Simulation summary

At the RPBE on r2SCAN+rVV10 geometries level, a zero-bias junction of FE ZrO2(001) (Pca2_1) with Ti-terminated TiN(111) on both sides (8 cation planes thick, rock-salt TiN strained to fit the film, abrupt single-domain model, polarization counted from cubic fluorite, with 1/2 N added for each outermost cation at its top interface, polarized toward the top interface) (remark: not checked against measurements) shows an internal electric field along the film normal (positive along the polarization) of -2.1 MV/cm.